First-principles data

Calculations on AsF4I (P4/nmm, tetragonal) with PBE+D3(BJ) yield a formation energy of -1.4 eV atom⁻¹.